crystal & space group & system & method & DOS near EF (about ±0.4 eV) [states/eV per atom] \\
\hline
CaCu2O3 & Pmmn & Si_O (3-fold site), 1/24 substitution & PBEsol & 0.281 \\